Calculated properties

Ca₃Ag₂ (space group P4/mbm), (1 0 0) slab, 12.0 Å film / r2SCAN / surface energy σ 0.69 J m-2
Mo₃GeSi₅ (space group Imm2), (0 1 0) slab, 9.6 Å film / PBEsol / surface energy σ 3.01 J m-2
YCoGe₂ (space group Cmcm), (1 0 0) slab, 10.2 Å film / HSE06 (remark: doubtful: it includes the strain energy of another functional's geometry) / surface energy σ 1.55 J m-2
Y₂SnN (space group R3̄m), (112̄0) slab, 7.0 Å film / MACE-MPA-0 (machine-learned potential) / surface energy σ 1.04 J m-2
Sn₂Ge₃S₂Se₃ (space group Cm), (0 1 0) slab, 7.9 Å film / HSE06 (remark: doubtful: it includes the strain energy of another functional's geometry) / surface energy σ 0.04 J m-2
Nb₇Ru (space group I4/mmm), (1 0 0) slab, 4.6 Å film / HSE06 (remark: doubtful: it includes the strain energy of another functional's geometry) / surface energy σ 2.48 J m-2
Cs₂PdHgCl₆ (space group I4/mmm), (1 0 0) slab, 3.7 Å film / PBEsol / surface energy σ 0.19 J m-2
MnNi₂Ga₃ (space group P4/mmm), (1 1 0) slab, 3.9 Å film / HSE06 (remark: doubtful: it includes the strain energy of another functional's geometry) / surface energy σ 1.12 J m-2
Rb₂KOCl (space group Cmcm), (1 1 0) slab, 11.8 Å film / PET-OMAD-S (machine-learned potential) / surface energy σ 0.25 J m-2
Ca₄Ag₂Ga (space group R3̄m), (101̄1) slab, 8.8 Å film / PBEsol / surface energy σ 0.72 J m-2
NaAgC2 (space group P4/mmm), (110) surface, 15.8 Å film / PBEsol+D3 (remark: doubtful: it includes the strain energy of another functional's geometry) / surface energy σ 0.41 J m-2
ScRhAu2 (space group I-4m2), (100) surface, 6.1 Å film / r2SCAN / surface energy σ 1.68 J m-2